Calculated properties

At the LDA level, the 8-formula-unit anatase TiO2 cell containing 1 Er_Ti and 1 F_O (lowest in energy of the configurations sampled, Cm structure relaxed to zero stress, undistorted anatase axes a ≤ b) (remark: not checked against measurements) shows a lattice constant a of 3.745 Å, a lattice parameter b of 3.784 Å, a c of 9.896 Å, a V/f.u. of 35.05 Å^3 and a maximum absolute deviation of the lattice angles α, β, γ from 90° of 0.6 °. At the HISS level, a silicon vacancy near the interface between SiO2 and Si(001) in model 3 (0.6 Å into the Si from interface 2, at a site bonded to 2 O + 2 Si) (remark: one site in one model; includes a wider rearrangement of the stack; not converged with the cell's size; the same calculation in HSE06 missed its lab check) shows a (+1/0) charge transition level above the Si VBM of 0.43 eV. At the PW6B95-D3(BJ)//ωB97X-D3(BJ) level, the gas-phase reaction Mo(CO)5 + Si(NH2)(OSiH3)3 → MoH(NHSi(OSiH3)3)(CO)5 (second reactant: a molecular model of an amino group on oxide; surface modeled: silicon oxynitride) (remark: not checked against measurements) shows an enthalpy of the singlet transition state relative to the separated reactants at 298 K of 82.8 kJ/mol. According to harmonic transition-state theory on optB88-vdW//rev-vdW-DF2, the reaction Cu(CH3C(O)CHC(CH2)O)(acac)* → Cu(acac)* + CH3C(O)CHC(CH2)O* on Al-terminated θ-CuAl2(001) (acac: acetylacetonate) (remark: the same calculation in rev-vdW-DF2 missed its lab check on barriers; the surface itself rearranges) has a base-10 logarithm of the per-site reverse rate constant in s⁻¹ at 300 °C and unit coverages of 0.7. At the RPBE on r2SCAN+rVV10 geometries level, single Sn atom on free-standing ML 1H-WSe2 with one empty Se column (remark: not checked against measurements) shows an energy barrier for passing through the monolayer from the landing site of 3.29 eV. According to HISS, a Ga DB backed by three N atoms near the Al0.25Ga0.75N(0001)/Al2O3 interface (0.9 Å into the Al0.25Ga0.75N from interface 1, the Ga face, (0001), of Al0.25Ga0.75N against Al2O3, total charge +1, reaction: Ga-H + H on an anion → bare Ga + H2) (remark: one path at one site in one model; not checked against measurements) has an activation energy of the forward reaction of 0.19 eV, a reverse energy barrier of 0.28 eV and a reaction energy, ΔE of -0.09 eV. At the r2SCAN+rVV10 level, atomic S adsorbed on bare Mo(110) (coverage 0.89 per nm²) shows a q_ads (Bader, net) of -0.91 e, a Φ(with adsorbate) − Φ(without adsorbate) of 0.05 eV and a magnitude of the net Hirshfeld spin moment on the adsorbate of 0.00 Bohr magnetons. At the harmonic transition-state theory on optB88-vdW//rev-vdW-DF2 level, CHOH dissociation into CH and OH on the Ni-terminated (100) surface of δ-Ni2Si (lattice axes b < a < c) (remark: the same calculation in rev-vdW-DF2 missed its lab check on barriers) shows a log10 of the forward rate coefficient in s⁻¹ at 200 °C of 3.0, a log10 of the forward rate coefficient in s⁻¹ at 300 °C of 4.8, a log10 of the forward rate coefficient in s⁻¹ at 400 °C of 6.0 and a base-10 logarithm of the per-site reverse rate constant in s⁻¹ at 300 °C and unit coverages of -1.3. According to rev-vdW-DF2, CH2CH2OH(ads) on Cl-precovered Rh(111) with an Cl areal density of 6.0 × 10^14 cm⁻² (in-plane cell area 1.01 nm²) has a d(C_ads–Rh_surf), shortest of 2.10 Å, a d(O_ads–Rh_surf), shortest of 2.15 Å, a r_max(C–H), adsorbate-internal bonds of 1.11 Å, a C-C bond length of the adsorbed species of 1.51 Å, a C–O bond distance in the adsorbate of 1.46 Å and an O–H bond distance in the adsorbate of 1.00 Å. According to PBE0-D3(BJ)//ωB97X-D3(BJ), the gas-phase dissociative electron attachment e⁻ + Te(iPr)2 → Te(iPr) + iPr⁻ (remark: not checked against measurements; a structure keeps a stray imaginary mode) has a thermochemical reaction threshold ΔE(0 K) of 2.39 eV. According to r²SCAN, B3 (zinc blende) AlN containing 12.5 at.% substitutional Be (cation-site basis) and 4.17% compensating V_N (N-site basis) (0 GPa, Al42Be6N46 quasirandom supercell, single configuration) (remark: not checked against measurements) has a relative energy with respect to the wurtzite phase of 86.4 meV per formula unit. According to RPBE on rescaled r2SCAN geometries, H trapped at a vacancy of C in Ta2AlC (space group P63/mmc) (H coordinated by 6 Ta) (remark: not checked against measurements) has an interstitial H–vacancy binding energy without zero-point correction (positive = attractive) of 0.90 eV and a zero-point-corrected vacancy binding energy E_bind of interstitial H (ZPE from r2SCAN, positive when binding is favorable) of 0.93 eV. According to transition-state theory on optB88-vdW//r2SCAN+rVV10 (no better than guessing on published processes), the initial uptake of MoO2Br2 after the inhibitor bis(dimethylamino)dimethylsilane (100 Pa; a layer with a one-molecule gap in each cell wherever it stays) on bare Mo(110) versus amorphous Si3N4 with 4.3 NH2 and 4.3 NH per nm² (precursor at 10 Pa) (remark: r2SCAN+rVV10 missed its lab check on sticking probabilities; first steps on ideal surfaces, not a film's selectivity; one patch of a glass that a learned potential made; the slab has a lower form; this approach missed its lab check on selectivity; uptake on Mo(110) is rough) has a log10 uptake rate on Mo(110) minus log10 uptake rate on Si3N4 at 250 °C of 0.0, a log10 uptake rate on Mo(110) minus log10 uptake rate on Si3N4 at 400 °C of 0.0 and a log10 uptake rate on Mo(110) minus log10 uptake rate on Si3N4 at 550 °C of 0.1. At the harmonic transition-state theory on rev-vdW-DF2 level, the decomposition CH3CHCH* → CH2CHCH* + H* over Si-terminated PtSi(011), indexed with b < a < c (remark: this method missed its lab check on barriers) shows a log10 of the forward rate coefficient in s⁻¹ at 200 °C of 4.5, a log10 of the forward rate coefficient in s⁻¹ at 300 °C of 5.8, a log10 of the forward rate coefficient in s⁻¹ at 400 °C of 6.7 and a base-10 logarithm of the per-site reverse rate constant in s⁻¹ at 300 °C and unit coverages of 0.6. According to transition-state theory on ωB97M-V//r2SCAN+rVV10 with a CCSD(T) cluster correction, the etch step (*Ge)SiF3 + HF(g) → *GeH + SiF4(g) (HF breaking the last Si-Ge back bond; once the site has reacted with 2 HF) on Si0.5Ge0.5(100)-(2×1), with one H on each dimer atom (at a site where one Si atom starts bonded to F at 1.58, F at 1.59, F at 1.59, Ge at 2.37 Å, 1.22 nm² cell) (remark: r2SCAN+rVV10 missed its lab check on barriers; one random arrangement of the alloy) has a base-10 logarithm of the forward rate per unoccupied site in s⁻¹, from the gas at 1 Torr, 25 °C of -21.8, a base-10 logarithm of the forward rate per unoccupied site in s⁻¹, from the gas at 1 Torr, 250 °C of -11.4, a base-10 logarithm of the forward rate per unoccupied site in s⁻¹, from the gas at 1 Torr, 600 °C of -5.7, a log10 of the unimolecular rate constant in s⁻¹ at 25 °C, adsorbed state to transition state of -16.1 and a log10 of the unimolecular rate constant in s⁻¹ at 250 °C, adsorbed state to transition state of -4.2. At the HSE level, one excess H2O in molecular or dissociated (2 OH) form in a-InGaZnO (In/Ga/Zn = 10/1/1) (at a site beside a void where it rests at charge 0 as two hydroxyls, with O bonded to In at 2.15 Å, In at 2.17 Å, and O bonded to In at 2.22 Å, In at 2.23 Å, In at 2.25 Å) (remark: a learned potential made the glass; not checked against measurements, and a related check on crystals missed; one site in one model) shows an energy of the hydroxyl pair with respect to the undissociated molecule of -1.26 eV.